Computed values

We ran r2SCAN meta-GGA on lanthanum solute at the Σ9 (221)[1-10] coincidence-site-lattice symmetric tilt boundary in bcc molybdenum (A = 0.89 nm² per solute) (remark: only its sign was checked against measurements) and found that its change in Griffith work of interfacial separation per solute atom (Rice-Wang, negative if embrittling), solute kept at the site where cleavage finds it is -1.39 eV and its change in work of separation per unit area (solute left in its as-cleaved position) is -0.25 J/m^2.